Computed values

[r2SCAN] U2O2Cl5 [No. 65]: E_form = -2.54 eV per atom; vs experiment: U2O2Cl5 (phase not stated): formation enthalpy = -2197.4 kJ/mol, or -2.5305 eV/atom (single crystal, 298 K)
[r²SCAN+D4+SOC] Ag4Zn4Al3GaTe12 [P1] (remark: doubtful: it includes the strain energy of another functional's geometry): E_form = -0.41 eV per atom
[optB86b-vdW] strontium palladium silicide SrPd4Si4 [No. 87] (remark: doubtful: it includes the strain energy of another functional's geometry): E_form = -0.62 eV per atom
[r2SCAN] Pd6Au5Ag intermetallic [No. 10]: E_form = -0.10 eV per atom